Simulation summary

| Crystal | Case | Functional | Remark | Quadrupole coupling C_Q of ¹⁷O [MHz] | Field-gradient asymmetry η |
|---|---|---|---|---|---|
| amorphous InGaZnO4 (cooled at 270 K/ps) | O atom (bonded to 1 Ga and 2 Zn at 1.78 to 1.93 Å), defect-free, quenched sample 1 | r2SCAN meta-GGA | such values missed their lab check; a learned potential made the glass | 5.30 | 0.66 |